First-principles data

- Mg<sub>2</sub>P<sub>3</sub>Sr<sub>2</sub> (space group C2/m): r2SCAN band gap E<sub>g</sub> neglecting spin-orbit coupling (r2SCAN) 0.75 eV
- C<sub>2</sub>Na<sub>2</sub>O<sub>6</sub>Pb (space group R-3): r2SCAN band gap E<sub>g</sub> neglecting spin-orbit coupling (r2SCAN) 3.82 eV
- CuInS<sub>5</sub>Sb<sub>2</sub> (space group Cmc2<sub>1</sub>): r2SCAN band gap E<sub>g</sub> neglecting spin-orbit coupling (r2SCAN) 0.73 eV
- C<sub>13</sub>H<sub>11</sub>N<sub>3</sub>O<sub>7</sub> (space group P2<sub>1</sub>): r2SCAN band gap E<sub>g</sub> neglecting spin-orbit coupling (r2SCAN) 1.85 eV
- Bi<sub>2</sub>InO<sub>6</sub>Tl (space group R3): r2SCAN band gap E<sub>g</sub> neglecting spin-orbit coupling (r2SCAN) 2.52 eV
- GaO<sub>8</sub>Sb<sub>2</sub>Tl (space group Cmmm): r2SCAN band gap E<sub>g</sub> neglecting spin-orbit coupling (r2SCAN) 1.05 eV
- cubic Ca<sub>2</sub>Sn (space group Fm-3m): r2SCAN band gap E<sub>g</sub> neglecting spin-orbit coupling (r2SCAN) 0.89 eV; vs experiment: Ca2Sn (PbCl2 type, Pnma): band gap 0.9 eV
- C<sub>16</sub>H<sub>15</sub>ClN<sub>2</sub>OS (space group P-1): r2SCAN band gap E<sub>g</sub> neglecting spin-orbit coupling (r2SCAN) 2.61 eV
- Ge<sub>2</sub>O<sub>7</sub>SnZr (space group C2): r2SCAN band gap E<sub>g</sub> neglecting spin-orbit coupling (r2SCAN) 3.34 eV
- BaH<sub>9</sub>Re (space group P6<sub>3</sub>/mmc): r2SCAN band gap E<sub>g</sub> neglecting spin-orbit coupling (r2SCAN) 4.32 eV
- LuO<sub>24</sub>Y<sub>15</sub> (space group C2): r2SCAN band gap E<sub>g</sub> neglecting spin-orbit coupling (r2SCAN) 4.58 eV
- O<sub>21</sub>S<sub>6</sub>Sb<sub>2</sub> (space group P-1): r2SCAN band gap E<sub>g</sub> neglecting spin-orbit coupling (r2SCAN) 5.01 eV
- AgCl<sub>6</sub>Cs<sub>2</sub>I (space group I4/mmm): r2SCAN band gap E<sub>g</sub> neglecting spin-orbit coupling (r2SCAN) 0.20 eV
- AlCo<sub>4</sub>CuSe<sub>8</sub> (space group F-43m): r2SCAN band gap E<sub>g</sub> neglecting spin-orbit coupling (r2SCAN) 0.57 eV
- 4H-Ge: r2SCAN band gap E<sub>g</sub> neglecting spin-orbit coupling (r2SCAN) 0.27 eV
- Cu2SiSe3 (space group Cc): r2SCAN band gap E<sub>g</sub> neglecting spin-orbit coupling (r2SCAN) 0.68 eV